| Compound | Method | Valence band discontinuity ΔE_v (positive if higher in InGaN₂) [eV] | Conduction band discontinuity ΔE_c (positive if higher in InGaN₂) [eV] |
|---|---|---|---|
| InGaN₂(110) (Pmc2₁) [wurtzite (10-10)]/PtS(101) (P4₂/mmc) heterojunction | r²SCAN+rVV10 with HSE06 band edges | -0.620 | -0.592 |